Simulation summary

Compound & System & Theory & Remark & Activation barrier from the adsorbed reactant [eV] \\
\hline
splitting of surface-bound SiCl3 into surface-bound SiCl2 and one chlorine adatom on the nickel/silicon-terminated (010) face of NiSi (b the shortest axis, c the longest) & - & RPBE//rev-vdW-DF2 & - & 0.31 \\
N-transfer step from adsorbed NCCN to the Ru(0001) surface, NCCN* → CCN* + N* & - & rev-vdW-DF2 & this method missed its lab check & 0.48 \\
reaction Mo(CH2CHCH2)Cp(CO)* → Mo(CH2CHCH2)(Cp)* + CO* on Mo(111) & - & rev-vdW-DF2 & this method missed its lab check & 0.02 \\
conversion of adsorbed Hf(NH)Br2 to adsorbed Hf(HBr)NBr on the Hf/N-terminated HfN(100) surface & - & RPBE//rev-vdW-DF2 & the program warned about an electronic state; probably too high; only an estimate, as no saddle converged & 3.17 \\
conversion of NO* to N* + O* on a δ-Ni2Si(100) slab terminated by its Ni layer (bulk axes b < a < c) & - & r2SCAN+rVV10//rev-vdW-DF2 & the same calculation in rev-vdW-DF2 missed its lab check & 0.96 \\
elementary step CCHCHCC(C)O* + * → CHCHCC(C)O* + C* on Ir(211) & - & optB88-vdW//rev-vdW-DF2 & the same calculation in rev-vdW-DF2 missed its lab check & 1.22 \\
the reaction CH2N* → CH2* + N* on Si-terminated hexagonal MoSi2(10-11) & - & r2SCAN+rVV10//rev-vdW-DF2 & the same calculation in rev-vdW-DF2 missed its lab check & 1.12 \\
SiOC(CH3)(CHC(CH3)(O))* → acac* + Si* on the Rh(211) surface & acac: acetylacetonate & rev-vdW-DF2 & this method missed its lab check & 0.94 \\